First-principles data

[r2SCAN+rVV10] Fe₅CoRhPd₃ (space group P4mm, tetragonal) (remark: doubtful: it includes the strain energy of another functional's geometry): excess enthalpy over a mechanical mixture of P4/mmm Fe₅Co₂Pd₃ and P4/mmm Fe₅Rh₂Pd₃ = -1.907 meV atom⁻¹